Within RPBE, O migration along a Σ3 [1-10](111) symmetric tilt boundary of bcc-Mo (remark: the same calculation in r2SCAN missed its lab check; the path in the bulk is nearly flat, and its top is unsure) is found to have an activation energy difference relative to bulk diffusion, along the easiest direction of 1.35 eV and an activation energy in the easiest direction minus the bulk value, plus the segregation energy of -1.02 eV.
Within DFT (PBEsol), Ge self-diffusion along the Σ9 (221)[1-10] symmetric tilt grain boundary in diamond-cubic Ge (charge 0) (remark: not checked against measurements; a filled level lies in the conduction band, so the defect's own charge may not be the cell's) is found to have an activation energy difference relative to bulk diffusion, along the easiest direction of 0.03 eV.